Calculated properties

Within a mean-field microkinetic model on RPBE//rev-vdW-DF2 (worse than guessing on published processes), thermal ALD of Rh on Rh(111) from RhH(PF3)4, then chd (doses: 10 Pa for 2 s then 100 Pa for 10 s, with 5 s purges, chd: 1,3-cyclohexadiene) (remark: this model missed its lab check; no growth of Rh, with solid C favoured; that may be false, as this functional puts deposition too far uphill) is found to have a net growth per cycle (GPC) of Rh at 400 °C of 0.00 atoms/nm².